When solid Ce(dmap)4 (molecular crystal, space group P6122, 6 formula units per primitive cell) is calculated with rev-vdW-DF2, the mean Ce-O bond length is 2.211 Å, the mean Ce-N bond length is 2.836 Å, the shortest intermolecular H-H contact is 2.15 Å, the shortest intermolecular C-H contact is 2.93 Å and the shortest intermolecular C-C contact is 3.60 Å.